Simulation summary

PBEsol gives TaS (tantalum monosulfide) (P6_3/mmc) a C13 of 167.9 GPa, a C33 of 365.8 GPa, a C44 of 189.9 GPa, a polycrystalline Poisson's ratio ν (Hill average) of 0.292, an isotropic aggregate V_P of 5.502 km s⁻¹ and a shear sound speed (polycrystalline) of 2.980 km s⁻¹.